DFT results

formula; space group; theory; arithmetic mean of the Voigt and Reuss shear moduli [GPa]; VRH-averaged elastic modulus E [GPa]
Tl2InBr3; No. 65; PET-MAD-S 1.6 (machine-learned potential); 7.93; 21.07